Calculated properties

r²SCAN-D4//ωB97X-D3(BJ) gives the gas-phase dissociative electron attachment e⁻ + RuF(OH) → RuF⁻ + OH (remark: not checked against measurements) a 0 K thermochemical threshold energy of 2.82 eV.

r²SCAN-D4//ωB97X-D3(BJ) predicts that the gas-phase dissociative ionization e⁻ + Ir(OMe)2 → Ir(OMe)⁺ + OCH3 + 2 e⁻ (remark: not checked against measurements; a ground state's spin is unsure) has a 0 K thermochemical threshold energy of 11.83 eV.

PBE0-D3(BJ)//ωB97X-D3(BJ) gives the gas-phase ion-pair formation e⁻ + GaMe2(iPr) → GaMe2⁺ + iPr⁻ + e⁻ (remark: not checked against measurements) a 0 K thermochemical threshold energy of 8.98 eV.

r²SCAN-D4//ωB97X-D3(BJ) predicts that the gas-phase dissociative ionization e⁻ + Ga(allyl)3 → Ga(allyl)2⁺ + allyl + 2 e⁻ (remark: not checked against measurements) has a 0 K thermochemical threshold energy of 8.15 eV.

r²SCAN-D4//ωB97X-D3(BJ) gives the gas-phase dissociative electron attachment e⁻ + Zn(dmae) → Zn + dmae⁻ (dmae: 2-dimethylaminoethoxo) (remark: not checked against measurements) a 0 K thermochemical threshold energy of 0.08 eV.

CCSD(T)//ωB97X-D3(BJ) predicts that the gas-phase dissociative ionization e⁻ + GaH2(SiMe3) → GaH2 + SiMe3⁺ + 2 e⁻ (remark: not checked against measurements) has a 0 K thermochemical threshold energy of 9.24 eV.

B2GP-PLYP-D3(BJ)//ωB97X-D3(BJ) gives the gas-phase ion-pair formation e⁻ + PO(OMe)2 → PO(OMe)⁻ + OCH3⁺ (rearranged) + e⁻ (remark: not checked against measurements) a 0 K thermochemical threshold energy of 8.81 eV.

B2GP-PLYP-D3(BJ)//ωB97X-D3(BJ) predicts that dissociative ionization of gaseous AsO by electron impact to form As⁺ + O + 2 e⁻ (remark: not checked against measurements; an atom's spin-orbit lowering may be too small) has a 0 K thermochemical threshold energy of 14.59 eV.

PBE0-D3(BJ)//ωB97X-D3(BJ) gives the gas-phase dissociative ionization e⁻ + NEtMe → MeN=CH2 + CH3⁺ + 2 e⁻ (parent molecule: ethylmethylaminyl radical) (remark: not checked against measurements) a 0 K thermochemical threshold energy of 11.17 eV.

r²SCAN-D4//ωB97X-D3(BJ) predicts that the gas-phase dissociative electron attachment e⁻ + AsCl2(NHtBu) → AsCl2⁻ + NHtBu (remark: not checked against measurements; a ground state's spin is unsure) has a 0 K thermochemical threshold energy of 1.01 eV.

CCSD(T)//ωB97X-D3(BJ) predicts that the gas-phase dissociative electron attachment e⁻ + SiEtCl → SiEt + Cl⁻ (remark: not checked against measurements) has a 0 K thermochemical threshold energy of 0.99 eV.

B2GP-PLYP-D3(BJ)//ωB97X-D3(BJ) gives the gas-phase dissociative electron attachment e⁻ + YMe2(OH) → YMe(OH) + CH3⁻ (remark: not checked against measurements) a 0 K thermochemical threshold energy of 2.72 eV.